DFT results

Fe₄CoPtNi₂ (P4mm, #99) was studied in PBE, where its ΔEf equals 0.0 eV/atom.

ZnZrO₃ (R3c, #161) was studied in PBE, where its ΔEf equals -2.6 eV/atom.

Within TPSS, SnGe₃Se₄ (Cm, #8) (remark: doubtful: it includes the strain energy of another functional's geometry) is found to have a ΔEf of -0.3 eV/atom.

Within PET-OMat-S (machine-learned potential), Ta₃Mo₅Si₈ (Pmm2, #25) is found to have a ΔEf of -0.3 eV/atom.

MoAs (P6₃/mmc, #194) was studied in PBEsol, where its ΔEf equals -0.3 eV/atom.

TaSi₂ (Fm-3m, #225) was studied in PBEsol, where its ΔEf equals 0.4 eV/atom. Experiment gives TaSi2 (hexagonal, P6222) a formation enthalpy of -28.5 kcal/mol (298 K).

Within MACE-MPA-0 (machine-learned potential), NbW3S8 (Cmcm) (remark: doubtful: it includes the strain energy of another functional's geometry) is found to have a ΔEf of -0.8 eV/atom.

Within PBEsol, α2-Ti₃Ga is found to have a ΔEf of -0.4 eV/atom.

cristobalite-like GeSe₂ (I-42d, #122) was studied in PET-OMAD-S (machine-learned potential) (remark: doubtful: it includes the strain energy of another functional's geometry), where its ΔEf equals -0.2 eV/atom. Experimentally, GeSe2 (phase not stated) has a formation enthalpy of -90 kJ/mol (298 K).

Within rev-vdW-DF2, WSiC₂ (P3m1, #156) (P3m1 atomic arrangement with 38% mixed pairs) (remark: doubtful: it includes the strain energy of another functional's geometry) is found to have a ΔEf of 0.2 eV/atom.

Fe₄Co₃Pd (P4/mmm, #123) was studied in PBEsol (remark: doubtful: it includes the strain energy of another functional's geometry), where its ΔEf equals 0.0 eV/atom.

NiAl₂ (P-3m1, #164) was studied in PBE (remark: doubtful: it includes the strain energy of another functional's geometry), where its ΔEf equals -0.3 eV/atom.

LaRhGa3 (I4mm) was studied in PBEsol, where its ΔEf equals -0.7 eV/atom.

Within r2SCAN, GaAlAs₂ (P3m1, #156) (remark: doubtful: it includes the strain energy of another functional's geometry) is found to have a ΔEf of -0.5 eV/atom.

ZrHf₃N₄ (C2/m, #12) was studied in PET-OMat-S (machine-learned potential), where its ΔEf equals -1.8 eV/atom.

Within PBE+D3(BJ), CaHgH₃F (Amm2, #38) is found to have a ΔEf of -0.7 eV/atom.

Within PBE+D2, NaLiNb₂S₆ (R3, #146) (remark: doubtful: it includes the strain energy of another functional's geometry) is found to have a ΔEf of -1.0 eV/atom.

Pr₂Co₇BP₂ (P6/mmm, #191) was studied in PBE, where its ΔEf equals -0.5 eV/atom.

RuWO₅ (Amm2, #38) was studied in vdW-DF, where its ΔEf equals -1.7 eV/atom.

BaPbHf₂O₆ (P4/mmm, #123) was studied in PBE (remark: doubtful: it includes the strain energy of another functional's geometry), where its ΔEf equals -3.0 eV/atom.

Within PBE, LaYTi₂O₆ (P4/mmm, #123) is found to have a ΔEf of -3.1 eV/atom.

Within LAK, PtGe4 (P4/nbm) (remark: doubtful: it includes the strain energy of another functional's geometry) is found to have a ΔEf of 0.1 eV/atom.

Within PET-OMat-S+D3(BJ) (machine-learned potential), Ga₅P₃As₂ (R3m, #160) is found to have a ΔEf of -0.4 eV/atom.

MnTe (Fm-3m, #225) was studied in PBEsol (remark: not the ground state), where its ΔEf equals 0.1 eV/atom. When MnTe (NiAs type, P63/mmc) is measured, the formation enthalpy is -111.3 kJ/mol, or -0.5768 eV/atom.

Within PBE, V₃Se₄ (C2/m, #12) (spin-polarized, FM) (remark: doubtful: it includes the strain energy of another functional's geometry) is found to have a ΔEf of -0.7 eV/atom.

Within r2SCAN, PbGeMoO₆ (P312, #149) (remark: doubtful: it includes the strain energy of another functional's geometry) is found to have a ΔEf of -1.8 eV/atom.

Within PBEsol, VMoN₂ (P-3m1, #164) is found to have a ΔEf of -1.0 eV/atom.

Within PBE, CoCu2 (I4/mmm) (remark: doubtful: it includes the strain energy of another functional's geometry) is found to have a ΔEf of 0.2 eV/atom.

Within PBE+U, Li₈Eu₂Nd₅Ge₁₀ (Cmmm, #65) is found to have a ΔEf of -0.6 eV/atom.

Within PBE, HfTa₅N₆ (P-6m2, #187) is found to have a ΔEf of -1.1 eV/atom.

Within MACE-MPA-0 (machine-learned potential), Ir2NiCoAl8 (C222) is found to have a ΔEf of -0.6 eV/atom.

Within rSCAN, In₂Ga₂PSbAs₂ (C2, #5) (remark: doubtful: it includes the strain energy of another functional's geometry) is found to have a ΔEf of -0.4 eV/atom.